Simulation summary

With r2SCAN ΔSCF, we obtain for a Ga atom (neighbours O at 1.84, 1.84 and 1.94 Å; H at 1.54 Å; nearest metal Ga at 3.04 Å; 1.54 Å from the defect) at an O vacancy holding two H (charge 0; as two H on metals; the missing O was bonded to 2 In and 1 Ga; nearest metals In at 2.0 Å, Ga at 2.0 Å, In at 2.9 Å, Ga at 3.6 Å and Ga at 3.9 Å) in InGaZnO₄ in the amorphous phase (remark: not checked against measurements; a learned potential made the glass; includes a lasting rearrangement of the glass) a Ga 2p XPS binding energy shift vs. the mean over Ga atoms in the defect-free film of -0.29 eV.